DFT results

Formula, Symmetry, Case, Functional, Remark, Result
silicon, -, "platinum on a lattice site complexed with tin on a lattice site, spin state with total moment 0 μB for defect charge 0 and 1 μB for defect charge -1", HISS, the spin is unsure; such values missed their lab check, "vertical emission energy for radiative capture of an electron by the defect in charge state 0 0.15 eV; E_opt (vertical), electron photoionization to the conduction band from charge -1 0.41 eV; vertical emission energy for radiative capture of a hole by the defect in charge state -1 1.01 eV; vertical photoionization energy for hole emission from charge state 0 1.27 eV"
m-hafnia, -, "hydrogen interstitial complexed with the hydrogen interstitial, total magnetic moment 1 μB for q = -1 and 0 μB for q = -2, metastable configuration at q = -1", HISS, one charge is never the lowest (negative U); it has rearranged away from the named sites; the pair isn't bound at some charges; the host also self-traps holes; such values missed their lab check, vertical emission energy for radiative capture of a hole by the defect in charge state -2 1.57 eV; vertical photoionization energy for hole emission from charge state -1 5.55 eV
alpha-quartz SiO2, P3221, "interstitial Au, net spin 1 μB at charge 0 and 0 μB at charge -1, in a metastable form at charge 0", DD-r²SCAN, one charge is never the lowest (negative U); such values missed their lab check, "vertical emission energy for radiative capture of an electron by the defect in charge state 0 4.59 eV; E_opt (vertical), electron photoionization to the conduction band from charge -1 6.73 eV; vertical emission energy for radiative capture of a hole by the defect in charge state -1 3.85 eV; vertical photoionization energy for hole emission from charge state 0 5.99 eV"